When the gas-phase reaction Si3H8 → Si2H6 + SiH2 is calculated with r2SCAN+rVV10//PBE0-D3(BJ) (remark: not checked against measurements), the molar reaction enthalpy at 298 K is 254.0 kJ/mol.